Calculated properties

SevenNet-0 (machine-learned potential) predicts that Al1 As1 In1 Sb1 (space group Pmm2, no. 25) (pressure: 2 GPa) has a volume of 28.6 Å³/atom.
MS0 predicts that Ge1 Ti1 W1 (space group I4mm, no. 107) has a volume of 15.3 Å³/atom.